{"compound": "In2Al2P3As", "space_group": "R3m", "system": "-1% uniaxial strain along [0001]", "method": "DFT-PBEsol", "E(ε) − E(0) [meV atom⁻¹]": 0.881, "uniaxial stress (tension positive) [GPa]": -1.201}
{"compound": "InBN2", "space_group": "P-4m2", "system": "+1.5% biaxial strain in the (110) plane", "method": "DFT-r2SCAN", "E(ε) − E(0) [meV atom⁻¹]": 4.856, "mean in-plane stress (negative in compression) [GPa]": 5.320}
{"compound": "wurtzite CdS", "space_group": "P63mc", "system": "+3% biaxial strain in the (0001) plane", "method": "DFT-PBEsol", "E(ε) − E(0) [meV atom⁻¹]": 12.45, "mean in-plane stress (negative in compression) [GPa]": 2.710}
{"compound": "Rb2SeCl4IBr", "space_group": "I4mm", "system": "+2.4% (110) biaxial strain, out-of-plane dimension fixed", "method": "PET-OMat-S (machine-learned potential)", "E(ε) − E(0) [meV atom⁻¹]": 2.200, "mean in-plane stress (negative in compression) [GPa]": 0.386}